Simulation summary

Formula	Symmetry	Functional	Computed QP gap E_g (G₀W₀, no e–h interaction) [eV]
GeSi2O6	C2/c	G0W0 from r2SCAN, before the exciton	8.49
MgB₂C₂	Pnnm, No. 58	G0W0 from r2SCAN, before the exciton	2.36
KS₂O₃	Cc, No. 9	G0W0 from r2SCAN, before the exciton	6.55
6H-SiC	P63mc	G0W0 from r2SCAN, before the exciton	3.26